crystal & symmetry & measured & method & E$_{f}$ [eV atom⁻¹] \\
\hline
orthorhombic Mg1 Nb2 Ti1 & Ibam, #72 & - & r²SCAN & 0.0 \\
tetragonal Ga4 Ge1 Sb2 Se1 & I$\bar{4}$2m, #121 & - & r²SCAN+rVV10 & -0.2 \\
orthorhombic C1 Te1 Ti3 & Cmcm, #63 & - & r²SCAN+rVV10 & -0.8 \\
ferroelectric LiTaO3 & R3c & formation enthalpy -1419.2 kJ/mol (hexagonal, 298 K) & r²SCAN & -2.9 \\
orthorhombic As1 In1 Mg1 Te1 & Pmn2$_{1}$, #31 & - & r²SCAN+rVV10 & -0.7 \\
monoclinic O5 Sn1 W1 & P2$_{1}$/c, #14 & - & r²SCAN+rVV10 & -2.1 \\
TiCoPd2 & P4mm & - & PBEsol & -0.5 \\
Sr2ZnGeS5 & P21/c & - & r²SCAN+rVV10 & -1.5 \\
orthorhombic nickel monophosphide (NiP) & Pbca, #61 & - & r²SCAN+rVV10 & -0.5 \\
tetragonal Ru1 Si3 W2 & P4mm, #99 & - & r²SCAN & -0.2 \\
orthorhombic Ag2 Hf1 O5 Ti1 & Cmcm, #63 & - & r²SCAN & -2.3 \\
AuScO & P-1 & - & r²SCAN & -2.3 \\
monoclinic Co2 F6 Sn1 & C2/c, #15 & - & r²SCAN+U+rVV10 & -2.4 \\
Au4MoTe4 & P63/mmc & - & r²SCAN+rVV10 & 0.1 \\
LaCu3O6 & P4/mmm & - & r²SCAN & -1.3 \\
triclinic Ba1 Fe1 Te3 & P$\bar{1}$, #2 & - & r²SCAN & -0.8 \\
rhombohedral Co11 Ga3 Ni2 & R$\bar{3}$m, #166 & - & r²SCAN & -0.1 \\
orthorhombic As2 Se1 Sn4 & Cmcm, #63 & - & r²SCAN+rVV10 & -0.2 \\
monoclinic C1 Sr1 Ti1 & P2$_{1}$/m, #11 & - & r²SCAN & -0.6 \\
monoclinic Al1 Cu1 Hg3 O5 & P2$_{1}$, #4 & - & r²SCAN & -1.2 \\
orthorhombic Hf1 Ru2 Se6 & Pbca, #61 & - & r²SCAN+rVV10 & -0.6 \\
monoclinic Ga3 Ge2 & C2/m, #12 & - & r²SCAN & 0.0 \\
triclinic As4 Ge3 Mg1 Ni1 & P$\bar{1}$, #2 & - & r²SCAN+rVV10 & -0.2 \\
monoclinic Ba3 In1 P4 W1 & P2$_{1}$/c, #14 & - & r²SCAN & -0.9 \\
FePdTeO6 & P312 & - & r²SCAN+U & -1.1 \\
orthorhombic Cu1 Ga1 P1 & Pmm2, #25 & - & r²SCAN+rVV10 & -0.3 \\
rhombohedral Cu1 Ni2 Si4 & R$\bar{3}$m, #166 & - & r²SCAN & -0.3 \\
orthorhombic Cu4 O4 Ta1 & C222$_{1}$, #20 & - & r²SCAN & -1.4 \\
trigonal Ge2 Mn1 Pd1 & P$\bar{3}$m1, #164 & - & r²SCAN & -0.2 \\
rhombohedral Pd3 Se2 & R32, #155 & - & r²SCAN & -0.3 \\
orthorhombic Al1 Co1 Mn1 & Cmcm, #63 & - & r²SCAN & -0.3 \\
orthorhombic Al1 Mn2 Pt1 & Cmcm, #63 & - & r²SCAN & -0.6 \\